Simulation summary

Formula & Case & Theory & Remark & Result \\
\hline
oxidation of SiH(SiH₃)F-SiH₃ (a cluster analogue of silicon) at its Si-Si linkage by H₂O₂ plus NH₃ in aqueous media & 3 additional explicit water molecules, 1 M preassociated etchant, stepwise oxidation & ωB97M-V/SMD//B3LYP-D4 & this method missed its lab check & ΔEel(separated reactants → reactant complex) -34.6 kJ/mol; ΔE_elec of the intermediate (adduct) vs. separated reactants -66.6 kJ/mol; electronic energy of the second transition state relative to the separated reactants (Si-O forms, Si-Si breaks, O-O breaks and 2 H transfers) -23.5 kJ/mol; Eel(product complex) − Eel(separated reactants) -597.5 kJ/mol \\
aqueous oxidation of the Ge-Ge bond of Ge(OH)2-Ge on an edge of a ten-atom cage cut from germanium and capped with H, as on a (100) face (a cluster model of germanium) by HO2⁻ & 3 more waters included explicitly, 1 mol dm⁻³ etchant, oxidation proceeds stepwise & ωB97M-V/SMD//B3LYP-D4 & this method missed its lab check & ΔEel(separated reactants → reactant complex) -59.2 kJ/mol; TS1 electronic energy relative to the free reactants (Ge-O bond forms) -40.3 kJ/mol; ΔE_elec of the intermediate (adduct) vs. separated reactants -65.3 kJ/mol; relative electronic energy of TS2 (Ge-O forming, Ge-Ge breaking, O-O breaking, H transfer) vs. separated reactants 3.8 kJ/mol; Eel(product complex) − Eel(separated reactants) -424.0 kJ/mol \\
Ge-O bond scission by aqueous OH⁻ in GeF₃-OSi(OH)₃ (a model cluster for Ge silicate) & 3 additional explicit water molecules, 1 M etchant, associative mechanism & ωB97M-V/SMD//B3LYP-D4 & this method missed its lab check & ΔEel(separated reactants → reactant complex) -109.1 kJ/mol; electronic energy ΔE of the first intermediate (an adduct) with the separated reactants as zero -153.7 kJ/mol; Eel(TS2, 2 H transfers) − Eel(separated reactants) -146.7 kJ/mol; electronic energy of the second reaction intermediate (adduct) measured from the reactants at infinite separation -226.7 kJ/mol; Eel(TS3, Ge–O forming) − Eel(separated reactants) -207.3 kJ/mol; electronic energy change from the isolated reactants to intermediate 3 (adduct) -225.9 kJ/mol \\
combined attack of HF and H₃O⁺ on a Ti(OH)F₂-OTi(OH)₃ cluster representing TiO₂ with Ti–O bond rupture in aqueous medium & 1 M pre-complexed etchant, +3 explicit H2O, new metal-ligand bond forms first & ωB97M-V/SMD//B3LYP-D4 & this method missed its lab check; includes the metal's uptake of water; the metal may hold too few waters; forms with a further bridge, which can be much lower, were left out & ΔEel(separated reactants → reactant complex) -144.4 kJ/mol; ΔEel(separated reactants → TS1, Ti–F formation + H transfer) -106.2 kJ/mol; ΔE_elec of Int1 (incoming non-aqua ligand coordinated to the metal, bond not yet cleaved) relative to infinitely separated reactants -176.4 kJ/mol; Eel(TS2, 2 H transfers) − Eel(separated reactants) -117.7 kJ/mol; ΔE_elec (separated reactants → Int2, bond intact, new metal-bound group other than H2O) -165.9 kJ/mol; electronic energy of the third saddle point (Ti-O breaking) relative to the separated-reactant limit -114.2 kJ/mol \\
combined attack of HF and H₃O⁺ in water that cleaves the Hf–N bond of the oxidized hafnium nitride surface model HfF₃-NHHf(OH)₃ & 1 M pre-complexed etchant, +3 explicit H2O, new metal-ligand bond forms first & ωB97M-V/SMD//B3LYP-D4 & this method missed its lab check; includes the metal's uptake of water; the metal may hold too few waters; forms with a further bridge, which can be much lower, were left out & ΔEel(separated reactants → reactant complex) -320.2 kJ/mol; TS1 electronic energy relative to the free reactants (Hf-F bond forms) -304.2 kJ/mol; Eel(intermediate) − Eel(separated reactants) with the bond intact and a new non-H2O ligand on the metal -363.3 kJ/mol; electronic energy change from the isolated reactants to transition state 2 (Hf-N bond dissociation) -303.1 kJ/mol; Eel(product complex) − Eel(separated reactants) -432.0 kJ/mol \\
reaction of aqueous OH⁻ and N(CH₃)₄⁺ with Si(SiH₃)F₂-H that breaks its Si-H bond (a cluster representing silicon) & associative mechanism, 3 additional explicit waters, preformed etchant complex at 1 mol/L & ωB97M-V/SMD//B3LYP-D4 & this method missed its lab check & ΔEel(separated reactants → reactant complex) -21.7 kJ/mol; electronic energy ΔE of the first intermediate (an adduct) with the separated reactants as zero -134.1 kJ/mol; electronic energy of IM2 (bond cleaved, new group attached to the centre) with respect to the isolated reactants -50.6 kJ/mol; ΔEel for separated reactants → TS3 (2 H transferred) -39.4 kJ/mol; Eel(product complex) − Eel(separated reactants) -197.6 kJ/mol \\
aqueous cleavage of the Si-C bond of Si(OH)2-CH2 in the ring Si(OH)2CH2(SiH2CH2)2 (a cluster model of SiC or SiCO) by HF2⁻ & 3 additional explicit water molecules, 1 M etchant, associative mechanism & ωB97M-V/SMD//B3LYP-D4 & this method missed its lab check & ΔEel(separated reactants → reactant complex) -49.6 kJ/mol; TS1 electronic energy relative to the free reactants (Si-F bond forms) 4.2 kJ/mol; ΔE_elec of the intermediate (adduct) vs. separated reactants -8.2 kJ/mol; E_elec of transition state TS2 (Si–C cleavage with 3-fold H transfer) relative to the sum of the isolated reactant energies 88.0 kJ/mol; Eel(product complex) − Eel(separated reactants) -144.9 kJ/mol \\
the aqueous cleavage of the Si-N bond of SiF2-NH in the ring SiF2NH(SiH2NH)3 (a cluster model of silicon nitride) by water & 3 further explicit waters, in pure water, associative path & ωB97M-V/SMD//B3LYP-D4 & this method missed its lab check & ΔEel(separated reactants → reactant complex) -30.7 kJ/mol; TS1 electronic energy relative to the free reactants (Si-O bond forms) -15.6 kJ/mol; electronic energy ΔE of the first intermediate (an adduct) with the separated reactants as zero -35.8 kJ/mol; Eel(TS2, H transfer) − Eel(separated reactants) -12.0 kJ/mol; electronic energy of the second reaction intermediate (adduct) measured from the reactants at infinite separation -49.5 kJ/mol; electronic energy ΔE of the third TS (transfer of H) measured from the isolated reactants -30.1 kJ/mol \\
aqueous oxidation of the Si-H bond of Si(OSiH₃)₃-H (a cluster model of silicon's native oxide) by Cl₂ & oxidation in a single elementary step, 1 molar etchant, 3 more waters included explicitly & ωB97M-V/SMD//B3LYP-D4 & this method missed its lab check & ΔEel(separated reactants → reactant complex) -30.6 kJ/mol; electronic energy of the transition state relative to the separated reactants (Si-O forms, H-Cl forms, Si-H breaks, Cl-Cl breaks and H transfer) -12.6 kJ/mol; Eel(product complex) − Eel(separated reactants) -381.6 kJ/mol \\
water attack on the Si-O bond of Si(OH)₂-O in the Si(OH)₂O(SiH₂O)₂ ring (cluster model for strained SiO₂), aided by H₃PO₄, in aqueous solution & 3 additional explicit water molecules, 1 M etchant, associative mechanism & ωB97M-V/SMD//B3LYP-D4 & this method missed its lab check & ΔEel(separated reactants → reactant complex) -46.7 kJ/mol; electronic energy ΔE of the first intermediate (an adduct) with the separated reactants as zero -20.4 kJ/mol \\
reaction in which H₃PO₄ cleaves the B–O bond of the borosilicate glass model fragment B(OH)₂-OSi(OH)₃ in an aqueous medium & 4 additional explicit water molecules, 1 M etchant, associative mechanism & ωB97M-V/SMD//B3LYP-D4 & this method missed its lab check & ΔEel(separated reactants → reactant complex) -53.2 kJ/mol; TS1 electronic energy relative to the free reactants (B-O bond forms) -38.2 kJ/mol; electronic energy ΔE of the first intermediate (an adduct) with the separated reactants as zero -46.4 kJ/mol; Eel(TS2, H transfer) − Eel(separated reactants) -19.5 kJ/mol; electronic energy of the second reaction intermediate (adduct) measured from the reactants at infinite separation -27.3 kJ/mol; electronic energy of the third saddle point (B-O breaking) relative to the separated-reactant limit -19.5 kJ/mol \\
aqueous cleavage of the Si-O bond of Si(CH3)2-O in the ring Si(CH3)2O(SiH2O)2 (a cluster model of a low-k organosilicate) by HF with H3O⁺ & explicit solvation by 3 extra waters, 1 molar etchant in preassociated form, direct channel, not via an adduct & ωB97M-V/SMD//B3LYP-D4 & this method missed its lab check & ΔEel(separated reactants → reactant complex) -32.5 kJ/mol; apparent electronic barrier ΔE‡ from the separated reactants, Si-F forms, Si-O breaks and 3 H transfers 21.1 kJ/mol; Eel(product complex) − Eel(separated reactants) -66.8 kJ/mol \\
W-O bond-breaking step in wet etching of WO₃ (modeled by the WO₂(OH)-OWO₂OH cluster) by liquid water & with 1 more explicit water, in pure H2O, by hydrolysis & ωB97M-V/SMD//B3LYP-D4 & this method missed its lab check; includes the metal's uptake of water; the metal may hold too few waters; forms with a further bridge, which can be much lower, were left out & ΔEel(separated reactants → reactant complex) -80.7 kJ/mol; electronic energy change from isolated reactants to the transition state for tungsten–oxygen bond cleavage -46.9 kJ/mol; Eel(product complex) − Eel(separated reactants) -38.2 kJ/mol \\
the aqueous oxidation of the Si-P bond of SiH2(OH)-PH2 (a cluster model of phosphorus-doped silicon) by ClO⁻ & 3 further explicit waters, etchant at 1 mol/L, multistep oxidation & ωB97M-V/SMD//B3LYP-D4 & this method missed its lab check & ΔEel(separated reactants → reactant complex) -42.2 kJ/mol; TS1 electronic energy relative to the free reactants (Si-O bond forms) -34.1 kJ/mol; ΔE_elec of the intermediate (adduct) vs. separated reactants -46.8 kJ/mol; electronic energy of the second transition state relative to the separated reactants (P-O forms, Si-P breaks and O-Cl breaks) -18.4 kJ/mol; Eel(product complex) − Eel(separated reactants) -454.8 kJ/mol \\
reaction of H₃PO₄ with Si(OH)₃–OSi(OH)₃ (model compound for SiO₂) that cleaves the Si–O linkage in aqueous solution & 4 additional explicit water molecules, 1 M etchant, associative mechanism & ωB97M-V/SMD//B3LYP-D4 & this method missed its lab check & ΔEel(separated reactants → reactant complex) -68.0 kJ/mol; ΔEel(separated reactants → TS1, Si–O formation + H transfer) -17.8 kJ/mol; ΔE_elec of the intermediate (adduct) vs. separated reactants -52.2 kJ/mol; E_elec of transition state TS2 (Si–O cleavage with 4-fold H transfer) relative to the sum of the isolated reactant energies 5.2 kJ/mol; Eel(product complex) − Eel(separated reactants) -60.7 kJ/mol \\
the aqueous oxidation of the Si-Ge bond of Si(GeH3)2(OH)-GeH3 (a cluster model of SiGe) by H2SO5 & 3 further explicit waters, etchant at 1 mol/L, its parts already together, multistep oxidation & ωB97M-V/SMD//B3LYP-D4 & this method missed its lab check & ΔEel(separated reactants → reactant complex) -44.4 kJ/mol; relative electronic energy of TS1 (Si–O formation and 2 H transfers, separated reactants taken as zero) 18.4 kJ/mol; ΔE_elec of the intermediate (adduct) vs. separated reactants 18.5 kJ/mol; electronic energy of the second transition state relative to the separated reactants (Ge-O forms, Si-Ge breaks, O-O breaks and 2 H transfers) 38.1 kJ/mol; Eel(product complex) − Eel(separated reactants) -506.4 kJ/mol \\